{"formula": "monoclinic Ba2Ir2Sn", "sg": "C2/c, No. 15", "case": "193Ir Mössbauer parameters", "xc": "DFT-r2SCAN", "Ir quadrupole splitting [mm/s]": 1.53, "electric field gradient Vzz at Ir [×10²¹ V/m²]": 9.58, "ηQ(Ir)": 0.45}